DFT results

| crystal | space group | case | functional | remark | result | experiment |
|---|---|---|---|---|---|---|
| Ca2MgAu | P4/mmm | neutral vacancy on the Ca sublattice, calculated in a cell of 32 atoms | DFT-HSE06 | - | electronic DOS in a window of about ±0.4 eV centered on the Fermi energy 0.596 states/eV per atom | - |
| ZrCoSi | P4/nmm | - | DFT-HSE06 | - | electronic DOS in a window of about ±0.4 eV centered on the Fermi energy 0.455 states/eV per atom | - |
| Cs2NaTiCl6 | Fm-3m | (110) surface plane, 7.3 Å thick layer | DFT-r2SCAN | doubtful: the reference from which the result counts may be unsound | specific surface energy 0.19 J/m^2 | - |
| Fe3Ir13 | Amm2 | neutral Fe-on-Ir antisite (site 3 of 7), 32-atom cell, Ir-rich | DFT-PBEsol | - | formation energy 0.14 eV | - |
| Fe5Pt2PdNi2 | P4/mmm | (110) surface plane, 3.7 Å thick layer | DFT-PBEsol | - | calculated band gap Eg 0.00 eV | - |
| SiAsS | P-1 | 2D form, N = 4 layers | HSE06+D3 | - | ⟨dNN⟩ 2.226 angstrom | - |
| Heusler Co2MnGa | Fm-3m | - | DFT-r2SCAN | - | electronic DOS in a window of about ±0.4 eV centered on the Fermi energy 0.790 states/eV per atom; degree of spin polarisation around EF 7.53 %; maximum local spin moment 3.006 Bohr magnetons | ordered moment 3 μB (L21, for Mn) |
| FeCo5 | P-62m | (10-10) surface plane, 11.1 Å thick layer | DFT (LDA) | - | vacuum work function 4.27 eV | - |
| V6Ga2C | I4/mmm | (101) surface plane, 8.8 Å thick layer | DFT (LDA) | - | electronic DOS in a window of about ±0.2 eV centered on the Fermi energy 0.877 states/eV per atom | - |
| NaBH3 | P-1 | neutral B interstitial, 60-atom cell, from the pure elements | SevenNet-l3i5 (machine-learned potential) | - | formation energy 1.37 eV | - |
| Sc3Hf2Sb3 | P63/mcm | In dopant on a Sb site, 1 of 12 replaced | DFT-r2SCAN | - | electronic DOS in a window of about ±0.4 eV centered on the Fermi energy 0.634 states/eV per atom | - |
| CsTlTe | P3m1 | Hg substituting for Tl, 1 in 9 | DFT-r2SCAN | - | energy of substitution 0.65 eV | - |
| WPt4 | I4/m | - | EAM (force field) | - | average volume per atom 15.7 Å3/atom | - |
| Gd2CoAl4Ge2 | I4/mmm | - | HSE12s | - | calculated band gap Eg 0.00 eV | - |
| TaSnSe2 | P-6m2 | - | DFT-r2SCAN | - | lattice constant a 3.434 angstrom; lattice parameter c 9.243 angstrom; ρ 8.051 g/cc; ⟨dNN⟩ 2.680 angstrom; shortest nearest-neighbor distance 2.587 angstrom | - |
| LiBaBiCl6 | P312 | - | DFT-PBEsol | - | calculated band gap Eg 3.89 eV | - |
| Sr2FeNbO6 | P21/c | neutral vacancy on the O sublattice (site 3 of 3), pure-element reservoirs, 40-atom supercell | r²SCAN+rVV10 | not the ground state | formation energy 4.72 eV | - |
| ScNi2Al3 | P63/mmc | Au dopant on a Ni site, 1 of 16 replaced | DFT-r2SCAN | - | electronic DOS in a window of about ±0.4 eV centered on the Fermi energy 0.397 states/eV per atom | - |
| Eu2CoRu3Si4 | C222 | - | DFT-r2SCAN | - | magnetic moment per atom 1.38 μ_B/atom | - |
| Ca2GaAl2 | C2/m | neutral Al vacancy (4-fold site), 30-atom cell | DFT-r2SCAN | - | avg. 1NN radial relaxation around the defect (+ outward, − inward) 0.149 angstrom; maximum displacement of a host atom from its unrelaxed position 0.272 angstrom | - |
| YSc5AlN7 | Cm | P dopant on a N site (site 2 of 7), 1 of 14 replaced | rev-vdW-DF2 | doubtful: it includes the strain energy of another functional's geometry | energy of substitution 2.35 eV | - |
| Sr2MgRh4As3 | C222 | Al dopant on an As site (4-fold site), 1 of 9 replaced | DFT-PBEsol | - | energy of substitution 0.40 eV | - |
| KGaSe2 | C2/c | - | DFT-HSE06 | - | formation energy from the elements -1.07 eV per atom | - |
| AgScO2 | C2/m | - | DFT-HSE06 | - | energy at which optical absorption first reaches 10 per micrometre 4.230 eV; reflectance R at λ = 589 nm 15.02 %; refractive index at 589 nm 2.266; extinction coefficient k at 589 nm 0.000; refractive index at 193 nm 2.054; extinction coefficient k at 193 nm 1.048 | - |